{"compound": "marcasite-type NiSe2", "space_group": "Pnnm", "system": "Cu substituting for Ni, 1 in 8", "method": "r2SCAN", "DOS near E_F (about ±0.4 eV) [states/eV per atom]": 0.613}
{"compound": "La7Ir2Te2", "space_group": "Imm2", "system": "neutral La vacancy (site 1 of 4), 33-atom cell, from the pure elements", "method": "PBEsol", "ΔE_f [eV]": 1.9}
{"compound": "In4SiS4", "space_group": "Cc", "system": "Sb atom occupying a S lattice site (site 3 of 4), 1 of 16 replaced", "method": "HSE06", "calculated widest gap in the density of states around E_F [eV]": 0.216, "calculated highest occupied to lowest unoccupied eigenvalue gap [eV]": 0.000}
{"compound": "Sr8Ir4CoPt3", "space_group": "R3m", "method": "r2SCAN", "DOS near E_F (about ±0.4 eV) [states/eV per atom]": 0.586, "spin polarization P close to the Fermi level [%]": -11.33, "largest single-site spin moment (m_max) [Bohr magnetons]": 1.759}
{"compound": "CsRb4Br5", "space_group": "Immm", "system": "Ba substituting for Rb (site 2 of 2), 1 in 12", "method": "HSE06", "calculated widest gap in the density of states around E_F [eV]": 5.179, "calculated highest occupied to lowest unoccupied eigenvalue gap [eV]": 0.000}
{"compound": "SiGe3S4Se4", "space_group": "P1", "method": "r2SCAN+D3(BJ)", "excess enthalpy over a mechanical mixture of P21/c SiSSe and P21/c GeSSe [meV per atom]": 0.496}
{"compound": "Ru4Ni", "space_group": "Immm", "system": "(0 1 0)-oriented surface, thickness t = 3.7 Å", "method": "r2SCAN+rVV10", "DOS near E_F (about ±0.2 eV) [states/eV per atom]": 1.652}
{"compound": "NbPd9Al2", "space_group": "P4/mmm", "system": "In atom occupying a Pd lattice site (site 2 of 4), 1 of 36 replaced", "method": "PBEsol", "energy of substitution [eV]": -0.5}
{"compound": "ZrPd3", "space_group": "I4/mmm", "system": "neutral Pd antisite on the Zr site, supercell of 32 atoms, under zirconium-rich conditions", "method": "HSE06", "remark": "doubtful: it includes the strain energy of another functional's geometry", "ΔE_f [eV]": 4.1}
{"compound": "ZrPd7As2", "space_group": "I4/mmm", "method": "HSE06", "DOS near E_F (about ±0.2 eV) [states/eV per atom]": 0.324}
{"compound": "NaAlPo2", "space_group": "I4/mcm", "system": "(1 0 1)-oriented surface, thickness t = 5.3 Å", "method": "mBEEF", "ionization potential (IP) [eV]": 5.0}
{"compound": "K2SrCr2O8", "space_group": "R-3m", "system": "neutral Sr vacancy defect, simulation box of 52 atoms", "method": "GAM", "M_tot per cell [Bohr magnetons]": 2, "largest single-site spin moment (m_max) [Bohr magnetons]": 0.151}
{"compound": "HfZr3Bi4", "space_group": "Pmmn", "system": "Ta atom occupying a Hf lattice site, 1 of 4 replaced", "method": "MACE-MPA-0 (machine-learned potential)", "energy of substitution [eV]": 1.1}
{"compound": "Mg4ZnSTe4", "space_group": "P1", "method": "SCAN0", "calculated E_g [eV]": 4.0}
{"compound": "MgP2H10O10", "space_group": "P-1", "system": "Te atom occupying a P lattice site, 1 of 4 replaced", "method": "DD-PBE0", "calculated highest occupied to lowest unoccupied eigenvalue gap [eV]": 4.569, "M_tot per cell [Bohr magnetons]": 1, "largest single-site spin moment (m_max) [Bohr magnetons]": 0.104}
{"compound": "hexagonal magnesium diboride", "system": "P atom occupying a B lattice site, 1 of 48 replaced", "method": "r2SCAN+rVV10", "energy of substitution [eV]": -0.4}